First-principles data

SbIO$_{6}$ [R$\bar{3}$], element: Sb / r2SCAN+rVV10, harmonic / 1D u$_{rms}$(Sb) at 298 K (r2SCAN+rVV10) 0.052 angstrom